Calculated properties

- RbBiGeO₄ (No. 11): r²SCAN shifted to the HSE06 gap long-wavelength refractive index 1.83, ε∞ 3.33, index of refraction at 589 nm 1.87, long-wavelength refractive-index anisotropy 0.056, birefringence (λ = 589 nm) 0.065, Abbe's number 27
- Sc₂Po₃ (No. 12): r²SCAN+rVV10 avg. Bader charge (Sc) 1.62 e, avg. Bader charge (Po) -1.08 e
- Sr2NiAgAs2 (P-6m2): r²SCAN ε′(633 nm) 8.5, Im(ε) at 633 nm 6.7
- C₁₆H₁₁ClN₂OS₂ (No. 2): r²SCAN+rVV10 carbon 2p occupation number per atom 2.8, barycentre of the filled part of the C 2p band referenced to the valence band edge Ev -4.68 eV, hydrogen 1s occupation number per atom 0.7, barycentre of the filled part of the H 1s band referenced to the valence band edge Ev -5.51 eV, oxygen 2p occupation number per atom 4.6, barycentre of the filled part of the O 2p band referenced to the valence band edge Ev -3.31 eV
- LaPd₄CuZn₂ (No. 166): r²SCAN ρλ product along the least favorable axis 15.0 ×10⁻¹⁶ Ω m²
- BaPdPt₂In₄ (No. 166): r²SCAN rigidity modulus 28.6 GPa, elastic modulus 75.3 GPa, Poisson coefficient 0.31, ρ_calc 9.70 g/cc, incompressibility K 63.5 GPa, elastic anisotropy (universal index) 2.8
- Mg₄P₂O (No. 139): r²SCAN hole effective mass in the ab plane 1.4 m_0, hole eff. mass (c direction) 0.36 m_0
- Ge11Si18As3 (P1): r²SCAN germanium 4s occupation number per atom 1.3, Ge 4s-band center vs. EF (occupied states) -10.18 eV, germanium 4p occupation number per atom 2.7, Ge 4p-band center vs. EF (occupied states) -4.64 eV, silicon 3p occupation number per atom 2.7, Si 3p-band center vs. EF (occupied states) -4.84 eV